Within r2SCAN on HSE06 geometries, interstitial rhodium in beta-silicon nitride (No. 176) (spin-1/2 center with charge 0 and roughly C1 symmetry) is found to have a net spin on all the N atoms of 0.15 electrons, a net spin on all the Rh atoms of 0.87 electrons and a net spin on all the Si atoms of -0.01 electrons.
Within DD-PBE0 on HSE06 geometries, the complex formed by a substitutional sulfur impurity and interstitial nitrogen in diamond cubic silicon (charge state 0, total spin 1/2, point group approx. Cs) (remark: the cell is far too small for this state) is found to have a net spin on all the N atoms of 0.00 electrons, a net spin on all the S atoms of 0.04 electrons and a net spin on all the Si atoms of 0.96 electrons.